Simulation summary

beta-silicon carbide, Zn_Si, neutral charge state, spin moment 2 μ_B, defect density 1×10²⁰ cm⁻³, within the RTA at 300 K / r2SCAN + T-matrix and Boltzmann transport (remark: this method missed its lab check; leaves out scattering by the defect's spin or reorientation; may not be converged in the phonon mesh; rough, as its spin state depends on the k-points) / phonon frequency at 50% cumulative lattice thermal conductivity 1.9 THz / phonon mean free path Λ corresponding to a normalized cumulative thermal conductivity of 50% 2700 nm